{"formula": "Ca + Ir system (two neutral atoms in free space)", "case": "lowest electronic state found, relative to the separate atoms", "xc": "scalar-relativistic LDA", "remark": "not checked against measurements; lacks spin-orbit coupling, which matters here", "interaction energy (1 Å apart) [eV]": 134.1, "interaction energy (1.1 Å apart) [eV]": 81.03, "interaction energy (1.2 Å apart) [eV]": 48.17, "interaction energy (1.3 Å apart) [eV]": 27.42, "interaction energy (1.4 Å apart) [eV]": 14.36, "interaction energy (1.5 Å apart) [eV]": 6.292}
{"formula": "an isolated pair of neutral In and Au atoms", "case": "lowest electronic state found, relative to the separate atoms", "xc": "scalar-relativistic PBE0", "remark": "not checked against measurements", "interaction energy (0.9 Å apart) [eV]": 497.3, "interaction energy (1 Å apart) [eV]": 316.7, "interaction energy (1.1 Å apart) [eV]": 204.7, "interaction energy (1.2 Å apart) [eV]": 133.6, "interaction energy (1.3 Å apart) [eV]": 87.71, "interaction energy (1.4 Å apart) [eV]": 56.71}
{"formula": "Rh + Pb system (two neutral atoms in free space)", "case": "lowest electronic state found, relative to the separate atoms", "xc": "scalar-relativistic LDA", "remark": "not checked against measurements; lacks spin-orbit coupling, which matters here", "interaction energy (1.1 Å apart) [eV]": 194.9, "interaction energy (1.2 Å apart) [eV]": 126.2, "interaction energy (1.3 Å apart) [eV]": 81.23, "interaction energy (1.4 Å apart) [eV]": 51.42, "interaction energy (1.5 Å apart) [eV]": 31.32, "interaction energy (1.6 Å apart) [eV]": 18.17}
{"formula": "B + Ag system (two neutral atoms in free space)", "case": "lowest electronic state found, relative to the separate atoms", "xc": "scalar-relativistic MP2", "remark": "not checked against measurements", "interaction energy (0.4 Å apart) [eV]": 922.1, "interaction energy (0.45 Å apart) [eV]": 672.3, "interaction energy (0.5 Å apart) [eV]": 503.9, "interaction energy (0.6 Å apart) [eV]": 295.7, "interaction energy (0.7 Å apart) [eV]": 170.3, "interaction energy (0.8 Å apart) [eV]": 97.80}
{"formula": "F + Sr system (two neutral atoms in free space)", "case": "lowest electronic state found, relative to the separate atoms", "xc": "scalar-relativistic Hartree-Fock", "remark": "not checked against measurements", "interaction energy (1 Å apart) [eV]": 51.65, "interaction energy (1.1 Å apart) [eV]": 31.97, "interaction energy (1.2 Å apart) [eV]": 19.78, "interaction energy (1.3 Å apart) [eV]": 11.74, "interaction energy (1.4 Å apart) [eV]": 6.202, "interaction energy (1.5 Å apart) [eV]": 2.340}
{"formula": "Ca + Re system (two neutral atoms in free space)", "case": "lowest electronic state found, relative to the separate atoms", "xc": "scalar-relativistic PBE0", "remark": "not checked against measurements; lacks spin-orbit coupling, which matters here", "interaction energy (1.6 Å apart) [eV]": 8.454, "interaction energy (1.8 Å apart) [eV]": 3.090, "interaction energy (2 Å apart) [eV]": 1.013, "interaction energy (2.2 Å apart) [eV]": 0.191, "interaction energy (2.4 Å apart) [eV]": -0.064}
{"formula": "an isolated pair of neutral Co and Br atoms", "case": "lowest electronic state found, relative to the separate atoms", "xc": "scalar-relativistic LDA", "remark": "not checked against measurements", "interaction energy (0.25 Å apart) [eV]": 9695.8, "interaction energy (0.3 Å apart) [eV]": 6388.7, "interaction energy (0.35 Å apart) [eV]": 4268.7, "interaction energy (0.4 Å apart) [eV]": 2904.7, "interaction energy (0.45 Å apart) [eV]": 2055.3, "interaction energy (0.5 Å apart) [eV]": 1502.4}
{"formula": "Y + Cs system (two neutral atoms in free space)", "case": "lowest electronic state found, relative to the separate atoms", "xc": "scalar-relativistic ωB97M-V", "remark": "not checked against measurements", "interaction energy (0.8 Å apart) [eV]": 633.5, "interaction energy (0.9 Å apart) [eV]": 410.8, "interaction energy (1 Å apart) [eV]": 278.5, "interaction energy (1.1 Å apart) [eV]": 193.2, "interaction energy (1.2 Å apart) [eV]": 135.6, "interaction energy (1.3 Å apart) [eV]": 96.59}